Calculated properties

- TaNiAl (Amm2): DFT-r2SCAN Ta 5d PDOS at EF (states/eV/Ta atom) 1.19, Ni 3d PDOS at EF (states/eV/Ni atom) 0.75, Al 3p PDOS at EF (states/eV/Al atom) 0.19
- beta-palladium hydride: DFT-r2SCAN Pd 4d PDOS at EF (states/eV/Pd atom) 0.30, H 1s PDOS at EF (states/eV/H atom) 0.088
- BaCu5Al2 (Immm): DFT-r2SCAN Ba 5d PDOS at EF (states/eV/Ba atom) 0.78, Cu 3d PDOS at EF (states/eV/Cu atom) 0.10, Al 3p PDOS at EF (states/eV/Al atom) 0.77
- Mg9In4 (I4/m, no. 87): DFT-r2SCAN In 5s PDOS at EF (states/eV/In atom) 0.093, In 5p PDOS at EF (states/eV/In atom) 0.47
- BaYNi10 (Pmmm, no. 47): DFT-r2SCAN Ba 5d PDOS at EF (states/eV/Ba atom) 0.21, Y 4d PDOS at EF (states/eV/Y atom) 0.25, Ni 3d PDOS at EF (states/eV/Ni atom) 0.75
- CrTa3S6 (P6_322, no. 182): DFT-r2SCAN Cr 3d PDOS at EF (states/eV/Cr atom) 0.51, Ta 5d PDOS at EF (states/eV/Ta atom) 0.23, S 3p PDOS at EF (states/eV/S atom) 0.054
- Ru4PdAl5 (P4/mmm, no. 123): DFT-r2SCAN Ru 4d PDOS at EF (states/eV/Ru atom) 1.21, Pd 4d PDOS at EF (states/eV/Pd atom) 0.17, Al 3p PDOS at EF (states/eV/Al atom) 0.16
- Sr2CuZn4Ge3 (P-4m2, no. 115): DFT-r2SCAN Sr 4d PDOS at EF (states/eV/Sr atom) 0.34, Cu 3d PDOS at EF (states/eV/Cu atom) 0.084, Zn 3d PDOS at EF (states/eV/Zn atom) 0.012, Ge 4s PDOS at EF (states/eV/Ge atom) 0.014, Ge 4p PDOS at EF (states/eV/Ge atom) 0.37
- Sr3Au3Zn8 (Immm): DFT-r2SCAN Sr 4d PDOS at EF (states/eV/Sr atom) 0.70, Au 5d PDOS at EF (states/eV/Au atom) 0.051, Zn 3d PDOS at EF (states/eV/Zn atom) 0.006
- Ni4AuZn3 (Pmma, no. 51): DFT-r2SCAN Ni 3d PDOS at EF (states/eV/Ni atom) 0.59, Au 5d PDOS at EF (states/eV/Au atom) 0.15, Zn 3d PDOS at EF (states/eV/Zn atom) 0.010
- Hf2NbRh5 (Pbam, no. 55): DFT-r2SCAN Hf 5d PDOS at EF (states/eV/Hf atom) 0.21, Nb 4d PDOS at EF (states/eV/Nb atom) 0.68, Rh 4d PDOS at EF (states/eV/Rh atom) 0.31
- Y4Te2SeS (P2/m, no. 10): r²SCAN+rVV10 Y 4d PDOS at EF (states/eV/Y atom) 0.53, Te 5s PDOS at EF (states/eV/Te atom) 0.004, Te 5p PDOS at EF (states/eV/Te atom) 0.057, Se 4p PDOS at EF (states/eV/Se atom) 0.030, S 3p PDOS at EF (states/eV/S atom) 0.025
- PdIn5 (Pmma, no. 51): DFT-r2SCAN Pd 4d PDOS at EF (states/eV/Pd atom) 0.19, In 5s PDOS at EF (states/eV/In atom) 0.12, In 5p PDOS at EF (states/eV/In atom) 0.24
- BaSrCu2 (P-6m2, no. 187): r²SCAN+rVV10 Ba 5d PDOS at EF (states/eV/Ba atom) 0.91, Sr 4d PDOS at EF (states/eV/Sr atom) 0.48, Cu 3d PDOS at EF (states/eV/Cu atom) 0.051
- NbMn2Ga5 (I4/mmm): DFT-r2SCAN Nb 4d PDOS at EF (states/eV/Nb atom) 0.84, Mn 3d PDOS at EF (states/eV/Mn atom) 0.62, Ga 4s PDOS at EF (states/eV/Ga atom) 0.047, Ga 4p PDOS at EF (states/eV/Ga atom) 0.16
- CoZn2Ga (Pmmn, no. 59): DFT-r2SCAN Co 3d PDOS at EF (states/eV/Co atom) 1.07, Zn 3d PDOS at EF (states/eV/Zn atom) 0.010, Ga 4s PDOS at EF (states/eV/Ga atom) 0.054, Ga 4p PDOS at EF (states/eV/Ga atom) 0.28
- La2ScZn3 (P6_3/mmc, no. 194): DFT-r2SCAN La 5d PDOS at EF (states/eV/La atom) 1.24, La 4f PDOS at EF (states/eV/La atom) 0.12, Sc 3d PDOS at EF (states/eV/Sc atom) 1.35, Zn 3d PDOS at EF (states/eV/Zn atom) 0.012
- ZrTi6Ge4 (R-3m, no. 166): DFT-r2SCAN Zr 4d PDOS at EF (states/eV/Zr atom) 0.49, Ti 3d PDOS at EF (states/eV/Ti atom) 1.02, Ge 4s PDOS at EF (states/eV/Ge atom) 0.010, Ge 4p PDOS at EF (states/eV/Ge atom) 0.17
- Sc5Pd9Si7 (P-6, no. 174): DFT-r2SCAN Sc 3d PDOS at EF (states/eV/Sc atom) 0.48, Pd 4d PDOS at EF (states/eV/Pd atom) 0.13, Si 3p PDOS at EF (states/eV/Si atom) 0.28
- La5CoIn (P4/mmm, no. 123): DFT-r2SCAN La 5d PDOS at EF (states/eV/La atom) 1.19, La 4f PDOS at EF (states/eV/La atom) 0.13, Co 3d PDOS at EF (states/eV/Co atom) 0.56, In 5s PDOS at EF (states/eV/In atom) 0.027, In 5p PDOS at EF (states/eV/In atom) 0.34
- SrCaRh2Zn (Imm2, no. 44): DFT-r2SCAN Sr 4d PDOS at EF (states/eV/Sr atom) 0.25, Ca 3d PDOS at EF (states/eV/Ca atom) 0.18, Rh 4d PDOS at EF (states/eV/Rh atom) 0.45, Zn 3d PDOS at EF (states/eV/Zn atom) 0.015
- MgCoGa2 (P2_1/c, no. 14): DFT-r2SCAN Co 3d PDOS at EF (states/eV/Co atom) 0.30, Ga 4s PDOS at EF (states/eV/Ga atom) 0.013, Ga 4p PDOS at EF (states/eV/Ga atom) 0.093
- ScVSi (P4/nmm): DFT-r2SCAN Sc 3d PDOS at EF (states/eV/Sc atom) 0.59, V 3d PDOS at EF (states/eV/V atom) 0.72, Si 3p PDOS at EF (states/eV/Si atom) 0.090
- Sc3NbPt12 (P4/mmm, no. 123): DFT-r2SCAN Sc 3d PDOS at EF (states/eV/Sc atom) 0.10, Nb 4d PDOS at EF (states/eV/Nb atom) 0.22, Pt 5d PDOS at EF (states/eV/Pt atom) 0.51
- TaRhTe4 (Pmn2_1, no. 31): r²SCAN+rVV10 Rh 4d PDOS at EF (states/eV/Rh atom) 0.031, Ta 5d PDOS at EF (states/eV/Ta atom) 0.35, Te 5s PDOS at EF (states/eV/Te atom) 0.003, Te 5p PDOS at EF (states/eV/Te atom) 0.091
- Pd2Ag2Bi (C2/m): DFT-r2SCAN Pd 4d PDOS at EF (states/eV/Pd atom) 0.27, Ag 4d PDOS at EF (states/eV/Ag atom) 0.056, Bi 6s PDOS at EF (states/eV/Bi atom) 0.070, Bi 6p PDOS at EF (states/eV/Bi atom) 0.57
- Pd3ZnB (Cc, no. 9): DFT-r2SCAN Pd 4d PDOS at EF (states/eV/Pd atom) 0.13, Zn 3d PDOS at EF (states/eV/Zn atom) 0.004, B 2p PDOS at EF (states/eV/B atom) 0.22
- Cu3Sn (Pm-3m, no. 221): DFT-r2SCAN Cu 3d PDOS at EF (states/eV/Cu atom) 0.090, Sn 5s PDOS at EF (states/eV/Sn atom) 0.098, Sn 5p PDOS at EF (states/eV/Sn atom) 0.45
- CeAuAl3 (I4mm, no. 107): DFT-r2SCAN Ce 5d PDOS at EF (states/eV/Ce atom) 0.33, Ce 4f PDOS at EF (states/eV/Ce atom) 0.45, Au 5d PDOS at EF (states/eV/Au atom) 0.042, Al 3p PDOS at EF (states/eV/Al atom) 0.14
- NiZn3 (Pm-3m): DFT-r2SCAN Ni 3d PDOS at EF (states/eV/Ni atom) 0.50, Zn 3d PDOS at EF (states/eV/Zn atom) 0.008
- Cu3GaS4 (I-42m, no. 121): DFT-r2SCAN Cu 3d PDOS at EF (states/eV/Cu atom) 0.82, Ga 4s PDOS at EF (states/eV/Ga atom) 0.013, Ga 4p PDOS at EF (states/eV/Ga atom) 0.055, S 3p PDOS at EF (states/eV/S atom) 0.78
- Y3WAl3Ge2 (P-62m, no. 189): DFT-r2SCAN Y 4d PDOS at EF (states/eV/Y atom) 0.34, W 5d PDOS at EF (states/eV/W atom) 0.79, Al 3p PDOS at EF (states/eV/Al atom) 0.19, Ge 4s PDOS at EF (states/eV/Ge atom) 0.017, Ge 4p PDOS at EF (states/eV/Ge atom) 0.14